DFT results

Q: What does PET-OMAD-S (machine-learned potential) give for ZrPbTe4 in Cmc21 (remark: doubtful: it includes the strain energy of another functional's geometry)?
A: The formation energy is -0.50 eV atom⁻¹.

Q: What does PET-OMAD-S (machine-learned potential) give for ordered Hg0.875Zn0.125Se0.375Te0.625 in R3m?
A: The formation energy is -0.18 eV atom⁻¹.

Q: What does r²SCAN+D3(BJ) give for ZrReS2Te2 in P-6m2 (remark: doubtful: it includes the strain energy of another functional's geometry)?
A: The formation energy is -0.48 eV atom⁻¹.

Q: What does r2SCAN give for Ga2AlAs2Sb in Cm (remark: doubtful: it includes the strain energy of another functional's geometry)?
A: The formation energy is -0.41 eV atom⁻¹.